DFT results

ScSbTe3 (space group No. 62) / r2SCAN meta-GGA / ion-clamped dielectric constant 12.81
α-AlCuCl4 / r2SCAN with the gap of HSE06, with independent particles / optical constant k of the film at 193 nm 0.29 / n (film, λ = 193 nm) 1.98
FeCaO2 (space group No. 166) / PBEsol+DMFT at 600 K with no U on the anions / photon energy at α = 5 × 10⁴ cm⁻¹ for an insulator in DMFT 3.3 eV / absorption coefficient at a wavelength of 633 nm from dynamical mean-field theory 0.0 per μm / DMFT-calculated reflectivity R at λ = 633 nm 13 % / Eg (paramagnetic, DMFT optics) 2.1 eV / solar absorptance αs of the 200 nm insulating film (DMFT) 7 %
CdPo (space group F-43m) / r2SCAN+rVV10 / bulk modulus B0 37 GPa
In4LaCa3 (space group No. 166) / r2SCAN with the coupling to phonons / r2SCAN electronic specific heat coefficient γ, including any spin-orbit correction 14.92 mJ/(mol K²)
Ho3Ni6In2 (space group Im-3m) / r2SCAN meta-GGA / volume 16.9 Å^3/atom
Ti2ZnMgO6 (space group No. 146) / r2SCAN meta-GGA / lattice thermal conductivity along the most conductive direction at 300 K (BTE, r2SCAN) 6.61 W/m·K
Nd3Lu (space group Pm-3m) / linear response in r2SCAN / λep 0.89
orthorhombic SnCaO3 / r2SCAN meta-GGA / enthalpy of formation -2.50 eV atom⁻¹
HgCu2SiTe2Se2 (space group No. 5) / HSE06 hybrid DFT / BTE-calculated κ_latt in the direction of easiest heat flow at 300 K (DFT-HSE06) 1.78 W/m·K
NaFe3Al9 (space group C2/m) / r2SCAN meta-GGA / bulk modulus B0 93 GPa
TaCuAg2Te4(211) surface (space group No. 111) / r2SCAN meta-GGA (remark: may be polar) / surface formation energy 0.51 J/m2